First-principles data

- rhombohedral ZrSn₃S₈ (space group R3̄m), +0.8% uniaxial strain parallel to [0001]: r2SCAN+D3(BJ)-ATM lowest optical-branch frequency at the BZ center (negative for an imaginary mode) 26.25 cm⁻¹
- orthorhombic Cd₃CoS₄ (space group Amm2): PET-OMat-S (machine-learned potential) lowest optical-branch frequency at the BZ center (negative for an imaginary mode) 45.24 cm⁻¹
- tetragonal niobium monophosphide (space group I4₁md), -4.5% biaxial (100) strain at constant perpendicular cell length: PBE lowest optical-branch frequency at the BZ center (negative for an imaginary mode) 199.2 cm⁻¹
- indium mononitride, +2.4% biaxial (0001) strain at constant perpendicular cell length: GFN1-xTB (tight binding) lowest optical-branch frequency at the BZ center (negative for an imaginary mode) 68.59 cm⁻¹
- 1T-Li₂MnO₂, +0.5% uniaxial strain parallel to [0001]: rigid-ion Morse (force field) lowest optical-branch frequency at the BZ center (negative for an imaginary mode) 211.7 cm⁻¹
- tetragonal GaAl₂Sb₃ (space group I4̄m2): r²SCAN lowest optical-branch frequency at the BZ center (negative for an imaginary mode) 63.08 cm⁻¹
- orthorhombic W₂MoSi₆ (space group C222), -0.5% uniaxial strain parallel to [001]: PBEsol lowest optical-branch frequency at the BZ center (negative for an imaginary mode) 156.4 cm⁻¹
- trigonal ordered InSe₀.₇₅S₀.₂₅ (space group P3m1): PET-OMat-S+D3(BJ) (machine-learned potential) lowest optical-branch frequency at the BZ center (negative for an imaginary mode) 17.16 cm⁻¹